K₂Pu₂ZrSe₆ in C2/m, monoclinic | HSE06 | theoretical band gap 1.40 eV
FeGeS in P2₁/c, monoclinic | r²SCAN | field gradient Vzz (S) 6.45 ×10²¹ V/m² | field gradient's asymmetry (S) 0.63 | quadrupole coupling size (S) 10.8 MHz | highest NQR line (S) 5.76 MHz
CsCuAlF₆ in Pnma, orthorhombic | r²SCAN+U | theoretical band gap 2.97 eV
CaZrF6 in Cmme | r²SCAN | field gradient Vzz (Ca) 2.25 ×10²¹ V/m² | field gradient's asymmetry (Ca) 0.31 | quadrupole coupling size (Ca) 2.22 MHz | highest NQR line (Ca) 0.471 MHz | field gradient Vzz (Zr) 9.76 ×10²¹ V/m² | field gradient's asymmetry (Zr) 0.22
CrIr₂Pt in P4/mmm, tetragonal | r²SCAN | states at the Fermi level per eV per atom of its element (Cr 3d) 0.87 | states at the Fermi level per eV per atom of its element (Ir 5d) 0.75 | states at the Fermi level per eV per atom of its element (Pt 5d) 0.45
RbNb₃VCl₁₁ in Pnma, orthorhombic | r²SCAN+U | mean Bader basin volume (Rb) 29.6 Å³ | mean Bader basin volume (Nb) 13.3 Å³ | mean Bader basin volume (V) 11.2 Å³ | mean Bader basin volume (Cl) 27.8 Å³
Ca₇Pt₂Ag₂ in Imm2, orthorhombic | r²SCAN | absorption of a small sphere in water (400 to 700 nm) 42 μm²/μm³ | absorption of a small sphere in water (700 to 1350 nm) 5.2 μm²/μm³
LiRaSb in P6₃/mmc, hexagonal | r²SCAN+rVV10 | electron mass (in the ab plane) 0.35 m_e | electron mass (along c) 0.28 m_e
Ir₂Sn₃ in P6₃/mmc, hexagonal, 193Ir Mössbauer spectrum | r²SCAN | isomer shift against Ir metal (Ir) -0.09 mm/s
CrPd₄Au in C2/m, monoclinic | r²SCAN | net magnetic moment 0.00 μB per atom
Zr₅Sb₃Se in P6₃/mcm, hexagonal | r²SCAN | formation energy -0.96 eV per atom
VCo₄Pt in P6/mmm, hexagonal | r²SCAN | resistivity times mean free path along worst axis 11.7 ×10⁻¹⁶ Ω m² | spin polarisation of current 39 %
HfCrAl₅ in P4/mmm, tetragonal | r²SCAN | net magnetic moment 0.39 μB per atom
KScTeSe in R3m, rhombohedral | r²SCAN+rVV10 | volume 28.7 Å³ per atom
RbGd2CuSeS3 in Cmcm | r²SCAN | electrons per atom (filled shells, Rb 4p) 6.0 | band centre from the valence band top (filled shells, Rb 4p) -10.81 eV | electrons per atom (filled shells, Gd 5d) 1.8 | electrons per atom (filled shells, Gd 4f) 7.1 | band centre from the valence band top (filled shells, Gd 4f) -5.15 eV | electrons per atom (filled shells, Cu 3d) 9.7
GdTc₃O₁₂ in R3c, rhombohedral | r²SCAN | mean Bader charge (Gd) 2.30 e | mean Bader charge (Tc) 2.63 e | mean Bader charge (O) -0.85 e